formula, case, theory, remark, shortest bond length between an O atom of the adsorbate and an W atom of the surface [Å]
OH adsorbate on the W-terminated face of bare WC(0001), "coverage 1.14 per nm², intact", RPBE, "at best metastable, as a reacted form is lower in r2SCAN+rVV10", 2.20